Within transition-state theory on r2SCAN+rVV10, the reaction HBpin → C6H12BO2* + H* (by C-H scission; HBpin = pinacolborane) on bare W(110) (1.13 nm² cell, gas at 10 Pa) (remark: this method missed its lab check on sticking probabilities; with estimated vibrations) is found to have a log10 of the frequency factor for reaction of the adsorbed molecule in s⁻¹ at 250 °C of 13.4 and a log10 k_fwd (k_fwd in s⁻¹, adsorbed reactant) at 250 °C of 8.5.

Within transition-state theory on r2SCAN+rVV10, the reaction Ru(PhEt)(Et-chd) → Ru(PhEt)* + Et-chd* (Ru(PhEt)(Et-chd) = (1-ethyl-1,4-cyclohexadiene)(ethylbenzene)ruthenium) at a full inhibitor layer of ethanol (bound by EtOH → C2H5O* + ½ H2; 6.7 per nm²) on bare TiN(100) (1.78 nm² cell, gas at 10 Pa) (remark: not checked against measurements; a surface atom is drawn up, over an unknown barrier; from a constrained structure, not a true saddle; its electronic state is in doubt; with estimated vibrations) is found to have a log10 of the frequency factor for reaction of the adsorbed molecule in s⁻¹ at 250 °C of 13.9 and a log10 k_fwd (k_fwd in s⁻¹, adsorbed reactant) at 250 °C of -46.7.

Within transition-state theory on r2SCAN+rVV10, the reaction O-H* + HfI4 → O-HfI3* + HI at a full inhibitor layer of (dimethylamino)trimethylsilane (bound by SiMe3(NMe2) + H* → SiC3H9* + C2H7N; 2.5 per nm²) on OH-terminated amorphous HfO2 (6.7 OH nm⁻²) (1.19 nm² slab cell, gas phase at 10 Pa) (remark: not checked against measurements; one patch of a glass that a learned potential made; with estimated vibrations) is found to have a log10 of the frequency factor for reaction of the adsorbed molecule in s⁻¹ at 250 °C of 13.1 and a log10 k_fwd (k_fwd in s⁻¹, adsorbed reactant) at 250 °C of -0.8.

Within transition-state theory on r2SCAN+rVV10, the reaction Hf(NEtMe)4 → Hf(NEtMe)3* + NEtMe* (Hf(NEtMe)4 = tetrakis(ethylmethylamido)hafnium) at a full inhibitor layer of 3-hexyne (bound by hexyne → C6H9* + ½ H2; 2.7 per nm²) on Cu (111), bare (1.48 nm² slab cell, gas phase at 10 Pa) (remark: not checked against measurements; an unconfirmed saddle; with estimated vibrations) is found to have a log10 of the frequency factor for reaction of the adsorbed molecule in s⁻¹ at 250 °C of 10.9 and a log10 k_fwd (k_fwd in s⁻¹, adsorbed reactant) at 250 °C of -16.1.